N dopant at the O site of amorphous In-Zn-O with cation ratio In:Zn = 1:5, charge +1, as N bonded to an O, with O bonded to Zn at 1.93 Å, In at 2.24 Å, and N bonded to Zn at 1.94 Å, Zn at 1.95 Å, Zn at 1.96 Å by r2SCAN (remark: a learned potential made the glass) => O–N bond length 1.515 Å, highest harmonic frequency from a partial Hessian of the defect atoms only 787 cm⁻¹, net charge on that O (Bader partitioning) -0.86 e, net charge on that N (Bader partitioning) -0.87 e
acetylacetone (enol) adsorbed on a free monolayer of MoS2, adsorbed as the whole molecule, 0.72 per square nanometre by r2SCAN+rVV10 (remark: not checked against measurements) => adsorption energy, defined as E(adsorbate/surface) − E(surface) − E(free adsorbate) -0.54 eV
Ge–H bond-breaking reaction between HF and the GeH(GeH₃)F–H cluster model of Ge in water, explicit solvation by 3 further H2O, 1 mol dm⁻³ etchant, by an associative mechanism by PBE0-D3(BJ)/SMD//B3LYP-D4 (remark: this method missed its lab check; the change with temperature is unreliable; ωB97M-V's barriers for Ge and SiGe are far above those from measured etch rates) => log₁₀(k_TST/s⁻¹) per bond (80 °C, [etchant] = 1 M) -6.1
clean RuAl(110) surface, surface Ru atom (bonded to 6 Al and 4 Ru, and to Si of the adsorbate; level with the adsorbate-free surface's top heavy atom) beside reacted SiCl4 (split into Cl2Si (on Ru) and 2 × Cl (on Al and Ru)), adsorbate coverage of 1.00 per nm² by r2SCAN ΔSCF on r2SCAN+rVV10 geometries (remark: its lab check passed, but had no case like this; other products may be lower) => Ru 3d5/2 core-level shift with respect to the substrate line 0.39 eV, ΔBE_initial(Ru 3d5/2) vs. substrate peak 0.23 eV, ΔBE_final(Ru 3d5/2) vs. substrate peak 0.16 eV
Co(TMEDA)Cl₂* conversion to Co(TMEDA)Cl* by reaction with AlI₂* (by-product AlClI₂*) on the Al/Co-terminated CoAl(110) slab, tmeda: tetramethylethylenediamine by RPBE//rev-vdW-DF2 (remark: may include the slab's own magnetism; a bond is so stretched that an adsorbate may be little more than its pieces; the barrier may be far too high, as the path may not begin at the reactant's lowest pose; further bonds break past the saddle) => ΔE‡ from the separately adsorbed reactants 1.22 eV
monoclinic HfO2 [P21/c], Al on Hf's site next to N on O's site, charge +2, on the O site with 3 Hf at 2.04 to 2.14 Å, atom: Al with 4 O at 1.82 to 1.90 Å and 1 N at 1.89 Å, part of the defect by HSE06 ΔSCF on r2SCAN geometries (remark: such values missed their lab check, which had only other elements) => Al 2p core-level binding energy shift relative to substitutional Al on the Hf site in charge state -1 0.05 eV
supported cluster of 4 tungsten atoms on bare β-Si₃N₄(0001), minimum-energy configuration found, non-reacted with the surface by HSE06+D3(BJ)//r2SCAN+rVV10 (remark: the same calculation in r2SCAN+rVV10 missed its lab check; rests on an intact structure that is metastable against reacting with the surface; the surface is metastable, as it has a lower form) => dissociation energy into adsorbed 2-atom and 2-atom clusters -0.40 eV
ferroelectric Pca2_1 Hf₀.₅Zr₀.₅O₂(111) film sandwiched between Ru(0001) electrodes under short-circuit conditions, 6 cation planes thick, ordered alloy, hcp Ru strained to fit the film, abrupt single-domain model, polarization counted from cubic fluorite, polarized from bottom to top, with one added H atom in the bottom electrode, one per 45 Å², neutral cell, planes counted from the interface that the polarization points away from by r2SCAN+rVV10 (remark: not checked against measurements) => defect-induced band-edge shift in cation plane 1 (referenced to E_F) 0.04 eV, defect-induced band-edge shift in cation plane 2 (referenced to E_F) 0.04 eV, defect-induced band-edge shift in cation plane 3 (referenced to E_F) 0.03 eV, defect-induced band-edge shift in cation plane 4 (referenced to E_F) 0.02 eV, defect-induced band-edge shift in cation plane 5 (referenced to E_F) 0.01 eV, defect-induced band-edge shift in cation plane 6 (referenced to E_F) 0.01 eV
tetragonal GeSi₃ [P4̄m2], hydrogen-for-germanium substitution (HGe), alloy with ordered site occupancies by HSE06 (remark: may be too deep; this method missed its lab check) => (−/0) charge transition level above the VBM 0.63 eV, (−/0) charge transition level below the CBM 0.29 eV
O-covered TiN(111) (1 ML O in the sites the next N layer would occupy), 1/3 of the O carrying H, reaction H2 → H* + H*, slab cell with a surface area of 0.93 nm² by RPBE//r2SCAN+rVV10 (remark: r2SCAN+rVV10 missed its lab check on barriers) => activation barrier from the adsorbed state 2.92 eV, apparent barrier (transition state vs. separated reactants) 2.92 eV
RhCl(CO) + HCl → RhHCl₂(CO) (gas phase, oxidative addition) by CCSD(T)//ωB97X-D3(BJ) (remark: the same calculation in ωB97M-V missed its lab check on activation energies; its basis overbinds saddles with such heavy atoms, so the barrier is probably too low) => activation enthalpy at 298 K relative to the separated reactants on the triplet surface 36.0 kJ mol⁻¹
an isolated pair of neutral Ne and Xe atoms, lowest electronic state found, the interaction energy over the bare nuclei's repulsion by scalar-relativistic r2SCAN (remark: this method missed its lab check on noble gases' repulsion below 80 eV) => screening function of the repulsive pair potential at 0.2 Å 0.248, screening function of the repulsive pair potential at 0.25 Å 0.191, screening function of the repulsive pair potential at 0.3 Å 0.152, screening function of the repulsive pair potential at 0.35 Å 0.124, screening function of the repulsive pair potential at 0.4 Å 0.101, screening function of the repulsive pair potential at 0.45 Å 0.0822
gaseous GeMe2(iPr), name: isopropyldimethylgermanium by binary-encounter-Bethe (BEB) theory on Hartree-Fock orbitals with an ωB97M-V threshold (remark: not checked against measurements) => maximum total ionisation cross section by electron impact 17.8 Å², electron energy at the peak of the ionisation cross section 70 eV
4H-SiC [P63mc], P on C's site next to interstitial O, 4H polytype, charge -1, on the C site with 4 Si at 1.89 Å by r2SCAN (remark: such values missed their lab check) => initial-state C 1s core-level binding-energy shift relative to the perfect crystal, averaged over 2 atoms 1.9 Å from the defect center -1.11 eV, initial-state C 1s core-level binding energy shift relative to the pristine crystal for an atom 2.0 Å from the defect center -0.62 eV, C 1s binding energy shift from the defect-free crystal in the initial-state approximation, for one atom 3.7 Å from the defect centre (lower value of 2 site types at this distance) -1.28 eV, carbon 1s initial-state chemical shift in binding energy, referenced to the perfect lattice and averaged over the 2 atoms in the higher-valued of 2 distinct sets lying 3.7 Å from the centre of the defect -0.77 eV, initial-state C 1s core-level binding energy shift relative to the pristine crystal for an atom 4.7 Å from the defect center -0.65 eV
single Ag adatom on the Al(111) surface by PBEsol (remark: the same calculation in r2SCAN+rVV10 missed its lab check on metal adatoms) => adsorption energy relative to the free atom (negative = bound) -2.504 eV
clean (110) surface of molybdenum, C atom (bonded to 3 H and C) of intact adsorbed EtSH, adsorbate coverage of 0.89 per nm² by PBEsol ΔSCF on r2SCAN+rVV10 geometries (remark: its lab check passed, but had no case like this; at best metastable, as a reacted form is lower; the hole is probably overscreened in this small cell; a charge-transfer final state, so the main line may lie higher) => binding energy E_b of the carbon 1s level with respect to the Fermi energy after calibration to one experimental line 285.28 eV
wz-GaN with a cation-site Sc concentration of 8.33%, uniform switching path through layered-hexagonal, (0001) film, ε_biax = +3%, one quasirandom Ga₄₄Sc₄N₄₈ cell by LDA (remark: not checked against measurements) => switching barrier E_b 362.1 meV per formula unit, reaction energy of polarization switching, E_final − E_initial, without dopant rearrangement 0.0 meV per formula unit
gaseous Me2SO2, name: dimethyl sulfone by binary-encounter-Bethe (BEB) theory on Hartree-Fock orbitals with an ωB97M-V threshold (remark: not checked against measurements) => k_ion (Maxwellian electrons, k_BT = 2 eV) 8.8e-17 m³/s, k_ion (Maxwellian electrons, k_BT = 3 eV) 9.7e-16 m³/s, k_ion (Maxwellian electrons, k_BT = 5 eV) 8.3e-15 m³/s, k_ion (Maxwellian electrons, k_BT = 10 eV) 5.5e-14 m³/s
amorphous SiO2 with 4.1 OH per nm², H2O adsorbed on a full inhibitor layer of HCOOH (bound by HCOOH + OH* → CHO2* + H2O; 4.1 per nm²), 1.45 nm² cell by HSE06-D3(BJ)//r2SCAN+rVV10 (remark: r2SCAN+rVV10 missed its lab check on layers' densities and losses; one patch of a glass that a learned potential made; the reference surface relaxed to a lower form; the slab has a lower form) => molecular ΔE_ads (negative for binding) -0.55 eV
adsorbed MoF₅ on tetragonal MoSi₂(112) (Si termination, Si precoverage 16.9 nm⁻²), lateral cell area: 1.24 nm² by rev-vdW-DF2 (remark: this method missed its lab check on clean surfaces; the surface itself rearranges; the layer rearranges into a lower form than its reference; an adsorbed state may be short-lived; a ligand has nearly left the adsorbed molecule; the layer has a lower arrangement that the search missed) => energy of adsorption (negative = exothermic) -1.90 eV, ΔE_ads relative to the clean surface (positive = weaker adsorption) 0.85 eV
monoclinic Ga₂O₃, nickel-for-gallium substitution (NiGa), ground-state structure at each charge state q by HSE06 (remark: the supercell may bias an open shell's anisotropy; not checked against measurements) => lowest diagonal component of the elastic dipole tensor in its principal axes, for charge state -1 and a Fermi level at the valence band edge (positive if it swells the crystal) 2.6 eV, intermediate principal value of the elastic dipole tensor (positive = expansive) for charge state -1, Fermi level at the VBM 3.1 eV, maximum eigenvalue of the elastic dipole tensor P_ij for q = -1 and E_F = E_VBM (positive = expansive) 3.2 eV
low-density a-InGaZnO₄ (ρ = 4.75 g/cm³), Zn atom (bonded to 4 O at 1.85 to 2.05 Å), undefected host, quenched structure no. 8 by HSE06 on r2SCAN geometries (remark: such values missed their lab check; a learned potential made the glass) => ⁶⁷Zn quadrupole coupling C_Q (eQV_zz/h) 31.8 MHz
S substituting for Ni at the coincidence interface of NiAl(110) with two sheets of graphene, solute density one per 1.04 nm², 9:20 coincidence cell, 30° rotation, graphene strained by 0.8% and -1.2% by rev-vdW-DF2 (remark: the same calculation in r2SCAN missed its lab check; an idealized interface, with no sites tried inside the graphene) => solute-induced change in the work of separation per solute atom in the Rice-Wang model, solute on the NiAl side after fracture (negative = embrittling) -0.34 eV
N-doped (213̄1) twin boundary in hcp Ru, interstitial solute, areal density 3.21 nm⁻² by PBEsol + Landauer transport (remark: the same calculation in r2SCAN missed its lab check on pure metals' clean boundaries; may not be converged) => segregation-induced change in GB specific resistance 0.174 fΩ m², area-normalized resistance 0.941 fΩ m², electron reflection coefficient R (mean) 58.6 %, Landauer conductance per unit area 0.6230 ×10¹⁵ S/m²
gas-phase ion-pair formation e⁻ + FeCpCl(CO) → FeCl(CO)⁺ + Cp⁻ + e⁻ by PBE0-D3(BJ)//ωB97X-D3(BJ) (remark: not checked against measurements; a ground state's spin is unsure) => thermochemical threshold at 0 K 8.85 eV
polar orthorhombic (Pca21) ZrO2 with Ba on 3.12% of the cation sites and compensating vacancies on 1.56% of the O sites, (001) film at 0% biaxial strain, one quasi-random Zr31BaO63 cell, lowest unconstrained path found for polarization reversal in 32 formula units by LDA (remark: not checked against measurements) => switching barrier E_b 34.8 meV per formula unit
amorphous multicomponent oxide with In, Ga and Zn cations in a mole ratio of 4:2:3, O atom (of a hydroxyl; neighbours Zn at 1.98 Å (which has 4 O), Zn at 2.05 Å (4 O), Zn at 2.06 Å (4 O); H at 0.989 Å; 0.99 Å from the defect) at interstitial H (charge +1; as a hydroxyl; nearest metals Zn at 2.3 Å, Zn at 2.4 Å, Zn at 2.8 Å, In at 2.9 Å and Zn at 2.9 Å) by r2SCAN (remark: such values missed their lab check; a learned potential made the glass) => C_Q(¹⁷O) -5.25 MHz, asymmetry η_Q of the quadrupole coupling tensor 0.68
polar Pca2₁ phase of HfO₂ with 3.12 cat.% Mg and compensating vacancies on 1.56% of O sites, (001) film with ε_xx = ε_yy = +3% in the film plane, one quasirandom Hf₃₁MgO₆₃ supercell, monodomain, index 1 for the long axis, index 3 for the polarization direction relative to fluorite by r2SCAN+rVV10 (remark: not checked against measurements) => elastic constant C11 155 GPa, elastic constant C22 348 GPa, elastic constant C33 344 GPa, elastic constant C23 96 GPa, elastic constant C13 38 GPa, elastic constant C12 25 GPa
In-Zn-O in the amorphous phase (In:Zn at. ratio 1:1), In atom (neighbours O at 2.08, 2.14, 2.15, 2.17 and 2.24 Å; nearest metal In at 3.16 Å; 2.18 Å from the defect) at an O vacancy (charge +1; the missing O was bonded to 4 In; nearest metals In at 1.9 Å, In at 2.2 Å, In at 2.7 Å, In at 2.7 Å and Zn at 3.1 Å) by HSE06 on r2SCAN geometries (remark: a learned potential made the glass; it may ionize in a larger cell; this form is never the stable one in HSE06) => local s spin magnetization inside the PAW sphere 0.016 electrons, p component of the local spin magnetization in the PAW sphere 0.012 electrons, n_d↑ − n_d↓ in the atom's PAW sphere 0.004 electrons
tetragonal (P42/nmc) HfO2 with Al on 3.12% of the cation sites and V on 3.12% of the cation sites, stress-free, one quasi-random Hf30AlVO64 cell by LDA (remark: the same calculation in r2SCAN+rVV10 missed its lab check; the tetragonal cell is distorted, and is tetragonal only on average) => average low-frequency dielectric constant at constant strain 38.9, smallest principal static relative permittivity, strain-clamped 20.7, middle eigenvalue of the static dielectric tensor at fixed strain 45.9, largest principal static dielectric constant at fixed strain 50.1
gas-phase reaction Al(iPr)Cl2 → AlCl2 + iPr by ωB97M(2)//PBE0-D3(BJ) (remark: not checked against measurements) => bond dissociation enthalpy, ΔH_298 311.7 kJ mol⁻¹
gas-phase reaction AlH2(NH2) → AlH + NH3 by r2SCAN-D4//PBE0-D3(BJ) (remark: not checked against measurements) => reaction enthalpy change, ΔH_rxn (298 K) 235.3 kJ mol⁻¹